DFT results

a mean-field microkinetic model on optB88-vdW//rev-vdW-DF2 (worse than guessing on published processes) run on thermal ALD of Ru on Ru(0001) from Ru(C6H6)(chd), then O3, then H2, doses: 10 Pa for 2 s then 100 Pa for 10 s then 100 Pa for 10 s, with 5 s purges, chd: 1,3-cyclohexadiene (remark: this model missed its lab check; depends on steps whose barriers are unknown; the model has no sink for the precursor's carbon, so any that stays limits growth) finished: ALD window lower temperature limit, 50–400 °C scan = 175 °C